Computed values

We ran DFT-r2SCAN on Rh3W on amorphous HfO2 (remark: a learned potential made the glass; this method failed a lab check: effective work function on HfO₂) and found that its effective gate work function φm,eff is 4.441 eV.

When amorphous Si0.6Mg0.4O1.6/GaN is calculated with r2SCAN with hybrid band edges (remark: a learned potential made the glass), the valence band offset (hole barrier) is 1.236 eV.

We ran r2SCAN+rVV10 on Al3Sc(111) deposited on TiO2-terminated cubic perovskite-structured SrTiO3(001) (remark: this method failed its lab check) and found that its interfacial cleavage energy is 1.43 J/m2, its Wad (capped at 2γ_metal) is 1.43 J/m2 and its equilibrium contact angle is 93 deg.

We ran DFT-r2SCAN on the Be5Au/3C-SiC(110) interface and found that its specific interface energy γi is 1.45 J/m2.

We ran DFT-r2SCAN on O substituting for P at the Au(001)/InP(001) interface (1.43×10¹⁴ per cm²) (remark: an idealized interface; this method failed its lab check on Si and Ge) and found that its interface segregation energy with respect to a bulk-like site in InP is -0.61 eV and its change in the conduction-band Schottky barrier with dopant segregation (doped − undoped) is -0.17 eV.

When an orthorhombic Sc2Te3(001)/2H-AgAlO2(10-10) heterostructure is calculated with r2SCAN+rVV10 with HSE06 band edges, the valence band lineup (Sc2Te3 measured from AgAlO2) is 2.44 eV and the conduction band lineup (Sc2Te3 measured from AgAlO2) is -0.10 eV.

When RuAl(110) deposited on rock salt-structured KBr(110) is calculated with r2SCAN+rVV10, the separation between the metal and substrate slabs is 2.74 Å.

We ran DFT-r2SCAN on Pd3Os on amorphous HfO2 (remark: a learned potential made the glass) and found that its vacuum work function of the electrode cleaved from the insulator is 4.676 eV and its W_sep (unrelaxed) is 1.216 J/m2.

When Ta2Si on Si(111), with segregated C is calculated with r2SCAN with HSE06 band edges (remark: this method failed its lab check), the n-SBH is 0.51 eV and the p-SBH is 0.61 eV.

We ran r2SCAN with HSE06 band edges on crystalline Zr3ScC4 on amorphous Al2O3 with 7 O/nm² between them (remark: a learned potential made the glass; doubtful) and found that its p-SBH is 3.94 eV.

When a tetragonal AlInAs2(100) [zincblende (110)]/trigonal La2O2Se(01-11) junction is calculated with r2SCAN+rVV10, the work of separation (WoS) is 0.86 J/m2, the minimum interfacial distance is 1.81 Å and the interface dipole Δ is 1.97 eV.

When Na(110) deposited on rhombohedral perovskite-structured LaAlO3(10−14) is calculated with r2SCAN+rVV10 (remark: this method failed a lab check: a work of adhesion's change between two substrates), the interfacial cleavage energy is 0.58 J/m2, the Wad (capped at 2γ_metal) is 0.53 J/m2 and the equilibrium contact angle is 0 deg.

We ran DFT-r2SCAN on crystalline Cu3Pd in contact with amorphous Al2O3, interfacial oxygen 4.5 nm⁻² (remark: a learned potential made the glass; this method failed its lab check) and found that its effective gate work function φm,eff is 6.125 eV.

We ran r2SCAN+rVV10 with HSE06 band edges on the tetragonal Mo2B(101)/cubic ZnS(110) contact (remark: this method failed a lab check: a barrier's change between two metals on one substrate) and found that its n-SBH is 1.34 eV and its p-SBH is 2.06 eV.

When a rhombohedral BaTiF6(11-20)/tetragonal AlGaAs2(100) [zincblende (110)] heterostructure is calculated with r2SCAN+rVV10 with HSE06 band edges, the valence band lineup (BaTiF6 measured from AlGaAs2) is -5.99 eV and the conduction band lineup (BaTiF6 measured from AlGaAs2) is -1.10 eV.

We ran r2SCAN+rVV10 on Fdd2 Y3Ge5(001) on Pm-3m NdCd(110) and found that its work of separation (WoS) is 1.99 J/m2, its minimum interfacial distance is 2.67 Å and its contact potential difference is 0.88 eV.

When Si(111)/NiSi2(111) heterointerface of type B with Sb atoms occupying Si sites (1.95×10¹⁴ per cm²) is calculated with DFT-HSE06 (remark: a nearly equal site gives another shift; a lone dopant may differ; an idealized interface; the same calculation in r2SCAN failed its lab check), the electron injection barrier at the contact is 0.51 eV and the p-type Schottky barrier height is 0.64 eV.

When Pt(111) deposited on C49-structured HfSi2(101) is calculated with r2SCAN+rVV10, the separation between the metal and substrate slabs is 0.46 Å.

When F-43m ZnSe(110) on P-42m AgIn5Se8(001) is calculated with r2SCAN+rVV10, the work of separation (WoS) is 0.24 J/m2, the minimum interfacial distance is 2.82 Å and the interface dipole Δ is -0.34 eV.

When amorphous La0.8Al0.2O1.29N0.14/Si3Ge is calculated with dielectric-dependent PBE0 (remark: a learned potential made the glass; this method failed its lab check), the theoretical dielectric film band gap (Eg) is 4.173 eV.

When the Nb3Sn/F-terminated diamond(110) interface is calculated with r2SCAN with HSE06 band edges (remark: this method failed its lab check), the n-SBH is 0.36 eV and the p-SBH is 4.93 eV.

When a cubic CdSe(110)/cubic GaN(110) heterostructure is calculated with r2SCAN+rVV10 with HSE06 band edges, the valence band lineup (CdSe measured from GaN) is 0.49 eV and the conduction band lineup (CdSe measured from GaN) is -1.12 eV.

We ran r2SCAN+rVV10 with HSE06 band edges on a bilayer with ZrS3 on top of Sb2Te2Se (remark: this method failed a lab check: barrier for holes) and found that its valence band lineup (Sb2Te2Se measured from ZrS3) is 1.368 eV.

We ran r2SCAN+rVV10 on TiN(001) on CaF2(111) (fluorite structure) (remark: this method failed a lab check: a work of adhesion's change between two substrates) and found that its interfacial cleavage energy is 0.46 J/m2, its Wad (capped at 2γ_metal) is 0.46 J/m2 and its equilibrium contact angle is 138 deg.

We ran r2SCAN+rVV10 on an orthorhombic SrBi2Ta2O9(110)/hexagonal WS2(0001) junction and found that its work of separation (WoS) is 0.32 J/m2, its minimum interfacial distance is 2.75 Å and its interface dipole Δ is 0.18 eV.

When a bcc Cs(110)/cubic AlAs(110) junction is calculated with r2SCAN+rVV10 (remark: this method failed a lab check: work of separation), the work of separation (WoS) is 0.69 J/m2.

When a tetragonal TiAlN2(001) [rock salt (100)]/Heusler Co2MnSn(100) junction is calculated with r2SCAN+rVV10, the work of separation (WoS) is 5.42 J/m2, the minimum interfacial distance is 1.94 Å and the contact potential difference is -2.61 eV.

We ran DFT-r2SCAN on Hf3Os in contact with amorphous ZrO2 (remark: a learned potential made the glass; this method failed a lab check: effective work function on HfO₂) and found that its effective gate work function φm,eff is 3.709 eV.

We ran r2SCAN with HSE06 band edges on crystalline AlRu in contact with amorphous Al2O3, interfacial oxygen 4.5 nm⁻² (remark: a learned potential made the glass; doubtful) and found that its p-SBH is 4.083 eV.

When the Hf2Cu/β-Ga2O3(010) interface is calculated with DFT-r2SCAN, the specific interface energy γi is -1.89 J/m2.

When a pyrite-type PdAs2(110)/cubic ZrO2(110) junction is calculated with r2SCAN+rVV10 (remark: this method failed a lab check: work of separation), the work of separation (WoS) is 0.84 J/m2.

We ran r2SCAN+rVV10 on Ta(110) deposited on orthorhombic perovskite-structured LaScO3(001) and found that its separation between the metal and substrate slabs is 1.85 Å.